Calculated properties

With r2SCAN+rVV10, we obtain for the reaction B-O + HBr → B-Br + H-O of one molecule with one B-O bond in Si28B6P4O75 glass (a borophosphosilicate with Si, B and P in the atomic proportions 14:3:2) (single bond site chosen for a low-lying transition state (B–O, 1.37 Å), B attacked with 3 O bonded, O leaving with 1 B and 1 Si bonded at 118° to the bond, in the final (product) state) (remark: the glass is a bond-switching model; the attacked bond doesn't fully break) a r(B_attacked–O_leaving) of 1.59 Å, a distance from the molecule-derived Br to the attacked B site of 2.09 Å, a distance d(Br–H) between the molecule's Br and the H being transferred of 2.81 Å and an interatomic distance between the departing O and the migrating H of 0.98 Å.